Calculations on the Si-O bond-breaking step in the aqueous etch of Si(CH3)(OH)2-OSi(OH)3 (low-k organosilicate glass cluster model) by two HF (3 further explicit waters, etchant at 1 mol/L, its parts already together, associative path) with r²SCAN-D4/SMD//B3LYP-D4 (remark: this method missed its lab check; the change with temperature is unreliable) yield a log10 of the Eyring rate per bond in s⁻¹ (80 °C, 1 mol/L of preassociated etchant) of 1.9.
Calculations on the reaction Ir(MeCp)(chd)* + H* → Ir(chd)* + MeCpH* on Ir(100) (MeCpH: 1-methylcyclopentadiene, chd: 1,3-cyclohexadiene) with harmonic transition-state theory on optB88-vdW//rev-vdW-DF2 (remark: the same calculation in rev-vdW-DF2 missed its lab check on barriers; an adsorbate's ring lies on the surface, and has nearly left its metal; the saddle is only one stage's, and another may be higher; the barrier may be far too high, as the path may not begin at the reactant's lowest pose; DFT didn't follow the whole path) yield a log10 of the forward rate constant in s⁻¹ (200 °C, per site at unit coverages) of 1.0, a log10 of the forward rate constant in s⁻¹ (300 °C, per site at unit coverages) of 3.1 and a log10 of the forward rate constant in s⁻¹ (400 °C, per site at unit coverages) of 4.6.
Calculations on a 2-atom Au cluster on bare rutile TiO2(110) (lowest heaped or upright form) with r²SCAN+rVV10 (remark: depends on the slab's thickness) yield a shortest Au-Au distance within the cluster of 2.46 Å, a shortest distance to a surface O atom of 2.19 Å, a net Bader charge on the cluster of 0.00 e, a net Hirshfeld spin moment on the cluster of 0.0 μB and an adhesion energy against the free cluster frozen in this shape (positive if bound) of 1.36 eV.
With r²SCAN+rVV10, we obtain for the reaction C2H5* + H* → C2H6(g) (recombinative desorption) at two top atoms that face each other across a trough (Al-C2H5 and N-H) on (10-10) surface of AlN, otherwise clean (1.23 nm² cell) (remark: its k-points omit Γ, so the gap may be too wide) a highest occupied level of the slab (after the step, with any gaseous product gone, relative to vacuum) of -5.84 eV and a lowest unoccupied level of the slab (after the step, with any gaseous product gone, relative to vacuum) of -2.42 eV.